Simulation summary

With DFT (LDA), we obtain for the (001) surface of monoclinic GeSi$_2$ (space group #12) (4.5 Å film, hydrogen-capped) (remark: doubtful: it includes the strain energy of another functional's geometry) a surface energy referenced to the bulk and molecular H$_2$ of 0.069 J m⁻².